Calculated properties

| Crystal | Symmetry | Case | experiment | Functional | Remark | Result |
|---|---|---|---|---|---|---|
| La<sub>2</sub>SBr<sub>2</sub> | R-3m, No. 166 | - | - | rev-vdW-DF2 | - | formation energy per atom -2.06 eV atom⁻¹ |
| Tb<sub>4</sub>Zn<sub>3</sub>Al | Im-3m, No. 229 | - | - | r²SCAN | - | energy width of the hyperbolic regime 0.00 eV; chroma in the L*a*b* color space 1; CIE L* 78; a* value 0.00; CIELAB b* 1; minimum plasma frequency over polarization directions 3.85 eV |
| (10-14) SrCu<sub>4</sub>As<sub>2</sub> surface | R-3m, No. 166 | - | - | r²SCAN+rVV10 | - | surface energy σ 0.95 J/m2 |
| CuAl2-type Fe<sub>2</sub>B | - | - | linear thermal expansion coefficient = 7.85 10⁻⁶/K (CuAl2 type) | r²SCAN, quasi-harmonic to first order | - | α<sub>V</sub>/3 at 300 K (r2SCAN) 9.6 ×10⁻⁶ K⁻¹; r²SCAN mean coefficient of linear thermal expansion (CLTE) between 300 and 1000 K 10.9 ×10⁻⁶ K⁻¹; average Grüneisen parameter at 300 K (r2SCAN) 1.79; α<sub>V</sub> B<sub>T</sub> (300 K, r²SCAN) 6.65 MPa/K |
| ZrReGe | P-62m | - | - | r²SCAN | - | λ⟨ω²⟩ (r2SCAN) 131 meV²; r2SCAN logarithmically averaged phonon energy ħω_log 19.6 meV; J<sub>d</sub> (clean limit) 0.00 MA/cm² |
| ZnSiAsP | Cc, No. 9 | temperature: 300, mass of: P, mass: 74.9 | - | Boltzmann equation in r²SCAN, with P's mass set to 74.9 | - | average lattice thermal conductivity at 300 K (BTE, r2SCAN) with the atomic mass of one element changed 24.15 W/m·K; lattice thermal conductivity along the most conductive direction at 300 K (BTE, r2SCAN, atomic mass of one element changed) 25.05 W/m·K; r2SCAN BTE phonon thermal conductivity κ<sub>ph</sub> in the direction of poorest heat conduction at 300 K, with one element assigned a different mass 23.62 W/m·K; ratio of κ<sub>ph</sub> along the most conductive direction to that along the least conductive at 300 K with one element assigned a different mass (Boltzmann transport, r²SCAN meta-GGA) 1.06; isotopically pure average lattice thermal conductivity at 300 K (r2SCAN, BTE, one element's mass changed) 25.09 W/m·K; average frequency-normalised phonon broadening at 300 K from Boltzmann transport in r2SCAN with a modified mass for one element 0.47 % |
| HgGa2GeAs4 | I-42m | - | - | r²SCAN+rVV10 | - | mean sound velocity (Debye average) 2.76 km s⁻¹; fastest elastic wave speed in any crystal direction 4.69 km s⁻¹; speed of the slowest acoustic mode in its slowest direction 2.03 km s⁻¹; polycrystalline acoustic impedance 27.5 MRayl; minimum lattice thermal conductivity at 300 K (Cahill model) 0.60 W/m·K |
| BiRhTe | P213 | - | - | r²SCAN | - | calculated band gap 0.25 eV |
| ruarsite (RuAsS) | - | (11-1) face | - | r²SCAN | may be polar | surface energy σ 1.42 J/m2 |
| Sr4Hg3Tl | I4/mmm | - | - | G0W0@r²SCAN | - | inelastic lifetime τ of 2 eV electrons in the G0W0 approximation 5.7 fs; inelastic mean free path (IMFP) of 2 eV electrons from G₀W₀ 2.9 nm; inelastic mean free path (IMFP) of 5 eV electrons from G₀W₀ 0.7 nm; hot-hole lifetime at 2 eV (G0W0) 1.6 fs; hole IMFP at 2 eV (G0W0) 1.0 nm |
| Ba<sub>2</sub>Nb<sub>2</sub>O<sub>7</sub> | P-1, No. 2 | - | - | HSE | - | calculated band gap 6.03 eV |
| (10-12) SrGaSn surface | P6<sub>3</sub>/mmc, No. 194 | - | - | r²SCAN+rVV10 | - | work function 3.71 eV |